Calculations on Ni8Co4Fe (C2/m) with BEEF-vdW yield a density of states N(E) averaged over approximately EF ± 0.4 eV of 1.125 states/eV per atom, a spin polarization near the Fermi level of -68.80 % and a maximum atom-resolved spin moment of 2.693 Bohr magnetons.